Calculated properties

* As6 Ca5 Sn2 [Pbam, no. 55], Pm_Ca, site 4g at 0.13 0.57 0, in the growth that favours it most: r2SCAN+rVV10 with HSE06 band edges (remark: further charges may be stable) formation energy with Fermi level at valence band top (charge +1) 0.28 eV, formation energy with Fermi level at valence band top (charge 0) 1.07 eV
* GaAlP2 [R3m], Mg on Al's site, in the growth that favours it most: r2SCAN with HSE06 band edges formation energy with Fermi level at valence band top (charge 0) 1.69 eV, formation energy with Fermi level at valence band top (charge -1) 1.76 eV